Simulation summary

With r2SCAN, we obtain for migration of the copper interstitial in rutile SnO$_{2}$ (singly positive) (remark: this method missed its lab check) a migration barrier (along [0 0 1]) of 0.07 eV.

Calculations on migration of the In$_{\mathrm{Ca}}$–Vac$_{\mathrm{Ca}}$ pair in fluorite-type CaF$_{2}$ (singly negative) with RPA+ on HSE06's orbitals (remark: this method missed its lab check) yield a migration barrier (in all three dimensions) of 2.44 eV.

With r2SCAN+rVV10 with HSE06 band edges, we obtain for As on Sn's site in chalcopyrite MgSnAs2 (I-42d) a zero phonon line (hole capture at charge 0) of 0.87 eV, a relaxation energy (hole capture at charge 0) of 0.17 eV, a mean phonon energy (hole capture at charge 0) of 24 meV, a lower bound on the Huang Rhys factor (hole capture at charge 0) of 7.2, a classical barrier to nonradiative capture (hole capture at charge 0) of 0.69 eV and an emission peak if radiative (hole capture at charge 0) of 0.69 eV.

With HSE06, we obtain for chlorine on the sulfur site in NaS$_{2}$ (I$\bar{4}$2d) (crystallographic site 16e, x/a = 0.03, y/b = 0.25, z/c = 0.3) (remark: further charges may be stable) a transition level above valence band (0/-1) of 1.35 eV and a transition level below conduction band (0/-1) of 1.74 eV.

With r2SCAN+rVV10 with HSE06 band edges, we obtain for chlorine on the sulfur site in Sb$_{2}$S$_{3}$ (C2/m) (Wyckoff 4i, at 0.43 0 0.15 in direct coordinates) a transition level above valence band (+1/-1) of 1.43 eV and a transition level below conduction band (+1/-1) of 0.34 eV.

With PBE0, we obtain for hydrogen at an interstitial site complexed with carbon on the oxygen site in monoclinic Ga$_{2}$O$_{3}$ (remark: C_O–H_i(+5) may not be converged; the host may rearrange around C_O–H_i(+5)) a transition level above valence band (+5/+3) of 1.93 eV.

Calculations on a barium vacancy defect in BaYCuSe$_{3}$ (Cmcm) with r2SCAN+rVV10 with HSE06 band edges (remark: further charges may be stable) yield a transition level above valence band (-1/-2) of 0.33 eV and a transition level below conduction band (-1/-2) of 1.45 eV.

With r2SCAN with HSE06 band edges, we obtain for a strontium antisite on the lutetium site in SrLuCuS$_{3}$ (Cmcm) a transition level above valence band (0/-1) of 0.05 eV and a transition level below conduction band (0/-1) of 2.22 eV.

With r2SCAN with HSE06 band edges, we obtain for antimony on the germanium site in wurtzstannite Cu$_{2}$CdGeS$_{4}$ a transition level above valence band (+1/0) of 0.90 eV, a transition level below conduction band (+1/0) of 0.77 eV, a transition level above valence band (0/-1) of 1.40 eV and a transition level below conduction band (0/-1) of 0.27 eV.

Calculations on the (100) surface of BaCuS3 (P21) (ending in Cu over 2 S) with r2SCAN+rVV10 yield a surface energy of 0.53 J/m2.

Calculations on the (101) surface of Er(SeO3)Cl (Pnma) (ending in O (out of SeO) over Se (out of SeO) and Cl, from the bulk band edges) with r2SCAN (remark: 4f levels left out) yield an electron affinity of 3.01 eV.

With r2SCAN, we obtain for a (10$\bar{1}$1)-oriented surface of Pd$_{3}$Se$_{2}$ (R32) (PdSe-terminated, with Pd beneath) a surface energy of 0.59 J/m2.

Calculations on a (001)-oriented surface of SrTi$_{2}$O$_{5}$ (Cmcm) (terminated by a half-occupied layer of SrO, with O beneath) with r2SCAN yield an outer atoms move out from slab middle (Sr) of 0.01 Å and an outer atoms move out from slab middle (O) of -0.15 Å.

With HSE06, we obtain for Na on Zn's site next to interstitial H in zinc-blende ZnS (F-43m) a binding energy (positive if they attract) (Na_Zn(-1) + H_i(+1) → Na_Zn–H_i(0)) of 0.94 eV and a binding energy (positive if they attract) (Na_Zn(-1) + H_i(-1) → Na_Zn–H_i(-2)) of -0.29 eV.

With r2SCAN+rVV10, we obtain for SmBrClF (R3m) a layer spacing in the crystal of 6.71 Å and a shortest contact between layers of 3.80 Å.

With r2SCAN, we obtain for a (01$\bar{1}$)-oriented surface of AgScCr$_{2}$O$_{8}$·2H$_{2}$O (P$\bar{1}$) (H-terminated, with a half-occupied layer of Ag and OH beneath) an outer atoms move out from slab middle (H) of -0.92 Å.

Calculations on a (110)-oriented surface of Sr$_{2}$Ca$_{2}$As$_{2}$O (I4/mmm) (terminated by a half-occupied layer of Ca, with Sr$_{2}$As$_{2}$O beneath, from the bulk band edges) with HSE06 yield an ionization energy of 2.66 eV.

With r2SCAN with HSE06 band edges, we obtain for an oxygen vacancy defect in AlTaO$_{4}$ (I4$_{1}$md) (8b position, fractional coordinates 0, 0.2, 0.25, optimal growth conditions for forming the defect) (remark: further charges may be stable) a formation energy with Fermi level in mid gap of -0.17 eV.

Calculations on a (100)-oriented surface of TiGeSb (P4/nmm) (terminated by a half-occupied layer of TiGeSb, with TiGeSb beneath) with r2SCAN yield a surface energy of 1.28 J/m2.

With r2SCAN, we obtain for YAl$_{3}$C$_{3}$ (P6$_{3}$/mmc) an energy of formation of -0.43 eV/atom.

With DD-RSH-CAM, we obtain for an arsenic vacancy defect in Zn$_{2}$Sn$_{2}$As$_{3}$P (C2) (2a position with (x, y, z) = (0, 0.77, 0)) (remark: further charges may be stable) a transition level above valence band (+1/0) of 0.55 eV, a transition level below conduction band (+1/0) of 0.51 eV, a transition level above valence band (0/-1) of 0.77 eV and a transition level below conduction band (0/-1) of 0.29 eV.

With HSE06, we obtain for AgC$_{2}$S$_{2}$O$_{6}$F$_{6}$ (P$\bar{1}$) a calculated layer band gap of 2.18 eV.

Calculations on a (107)-oriented surface of La$_{3}$Cu$_{4}$P$_{4}$O$_{2}$ (I4/mmm) (Cu-terminated, with O beneath) with r2SCAN yield a surface energy of 0.80 J/m2.

Calculations on Ca on Y's site in YMgAlSe4 (Imma) with r2SCAN+rVV10 with HSE06 band edges (remark: further charges may be stable) yield a transition level above valence band (0/-1) of 0.37 eV and a transition level below conduction band (0/-1) of 1.03 eV.